Simulation summary

Mg2Pt5Ga (Pbam) was studied in r2SCAN, where its unsigned quadrupole coupling constant (QCC) of Ga equals 20.3 MHz and its highest ν_NQR(Ga) equals 10.2 MHz.